The ligand transfer F* + GeCl4 → Cl* + GeFCl3, which hands Cl to a top Zn atom (originally bonded to 5 F) on ZnF2(110) (in-plane supercell area: 1.65 nm2) was studied in r2SCAN+rVV10, where its length of the new Cl-Zn bond in the product equals 2.59 Å.